When Ag2SiP2 (I-42d) (element: Ag) is calculated with r2SCAN, harmonic, the r2SCAN rms vibrational amplitude of Ag per Cartesian direction at 298 K is 0.145 Å.

When LiAg3O2 (Ibam) (element: Ag) is calculated with r2SCAN, harmonic, the r2SCAN rms vibrational amplitude of Ag per Cartesian direction at 298 K is 0.1184 Å.